crystal  space group  system  functional  remark  γ_surf [J m⁻²]
LaGa4Al  #63  (110) slab, 12.9 Å film  DFT-LDA  doubtful: it includes the strain energy of another functional's geometry  0.84
Zr2Ni2In  #65  (110) slab, 11.3 Å film  HSE06 hybrid DFT  doubtful: it includes the strain energy of another functional's geometry  2.01